First-principles data

When C substituting for N (next to 4 Hf and 2 Zr) in HfZr2N3 in I4/mmm (16.7% C) is calculated with TPSS, the density of states within about 0.4 eV of the Fermi level is 0.289 states/eV per atom.

We ran LDA on the (110) surface of Pt in Fm-3m (8.4 Å film) and found that its density of states within about 0.2 eV of the Fermi level is 2.080 states/eV per atom.

We ran HSE03 on 4H-SiC and found that its calculated widest gap near the Fermi level is 2.942 eV and its calculated gap between filled and empty levels is 2.942 eV. In the lab, it shows a band gap of 3.23 eV (4H, indirect).

When a film with its surfaces parallel to the (100) planes of Ag₃Mg (~8 Å thick, outermost Mg replaced by Ca) is calculated with PBEsol (remark: doubtful), the density of states within about 0.2 eV of the Fermi level is 0.388 states/eV per atom.

We ran PW91 on Ga₃As₂N in No. 36 and found that its volume is 19.1 Å³ per atom.

When neutral antisite P on the As sublattice in ordered GaP₀.₅As₀.₅ in No. 115 (32-atom supercell, referenced to the pure elements) is calculated with PET-OMat-S+D3(BJ) (machine-learned potential), the formation energy is -0.23 eV.

We ran r2SCAN on ordered Sn₀.₅Si₀.₅O₂ in No. 65 and found that its lattice constant a is 6.255 Å, its lattice constant b is 6.427 Å, its lattice constant c is 2.950 Å, its density is 5.903 g/cm³, its mean distance to the nearest neighbour is 1.834 Å and its mean distance from Sn to its 6 nearest neighbours is 2.035 Å.

We ran r2SCAN on a neutral Al interstitial in AlGa₂NAs₂ in No. 6 (24-atom supercell, referenced to the pure elements) and found that its formation energy is 1.98 eV.

We ran LDA on S substituting for Br (site 4 of 12) in NaLiNb2Br12 in Pc (1 in 24) and found that its net spin moment of the cell is 1 μB and its largest spin moment on one atom is 0.403 μB.

We ran r2SCAN on γ-Ge₃N₄ and found that its electron effective mass is 0.39 electron masses.

We ran PBEsol on the (001) surface of ZnPt in P213 (9.7 Å film) and found that its mean distance to the nearest neighbour is 2.533 Å, its distance between the film's outermost nuclei is 8.119 Å and its shortest distance between two atoms is 2.480 Å.

We ran revTPSS on a Zr dopant on a Sn site in SnOS in No. 198 (substituted fraction x = 1/8) (remark: doubtful: it includes the strain energy of another functional's geometry) and found that its substitution energy is -4.72 eV.

When an ultrathin sheet of ε-InSe (1 layer thick) is calculated with vdW-DF2, the hole mass (harmonic mean over directions) is 4.037 m_e.

We ran PBE on a neutral H interstitial in ilmenite-type NbLiO₃ in No. 148 (40-atom supercell, referenced to the pure elements) (remark: doubtful: it includes the strain energy of another functional's geometry) and found that its formation energy is 1.29 eV.

We ran r2SCAN on SnSi₂Ge₃ in No. 156 (remark: doubtful: the gap is so narrow that the bands may be crossed or inverted) and found that its calculated smallest direct gap is 0.153 eV.

When CrVO4 in I41md is calculated with PBE, the magnetic moment is 0.50 μB per atom.

We ran MACE-MPA-0 (machine-learned potential) on a Sn dopant on a Ga site in monoclinic GaInO₃ (substituted fraction x = 1/6) and found that its substitution energy is 1.58 eV.

We ran PBE on MnHf₅As₄ in No. 12 (remark: doubtful: it includes the strain energy of another functional's geometry) and found that its energy of mixing from Mn3As2 and Hf3As2 in the C2/m structure is -93.09 meV/atom.

When a neutral missing In atom (site 1 of 2) in ScIn₂N₃ in No. 36 (24-atom supercell, referenced to the pure elements) is calculated with PET-OMat-S (machine-learned potential), the formation energy is 6.19 eV.

When Mo₂W₂Ta in No. 42 is calculated with EAM (force field) (remark: without LO-TO splitting), the highest zone-center phonon is 260 cm⁻¹.

We ran PBE on a Sb dopant on a Si site (next to 4 C) in Si₂CGe in No. 160 (substituted fraction x = 1/16) and found that its density of states within about 0.4 eV of the Fermi level is 0.175 states/eV per atom.

We ran PBEsol on a (100)-oriented surface of InSc₅N₆ in No. 12 (t_film = 4.8 Å) and found that its surface energy is 3.16 J/m².

We ran PBEsol on Ga substituting for Ge in GeSiO4 in C2221 (1 in 4) and found that its lattice constant a is 7.148 Å, its lattice constant b is 7.170 Å, its lattice constant c is 6.989 Å, its mean distance from the doped site to its 4 nearest neighbours is 1.821 Å and its change in volume per atom is 2.079 %.

When a neutral missing P atom (next to 3 Mn and 6 Ni) in NiMnP in No. 189 (27-atom supercell, referenced to the pure elements) is calculated with r2SCAN (remark: doubtful: it includes the strain energy of another functional's geometry), the formation energy is 1.14 eV.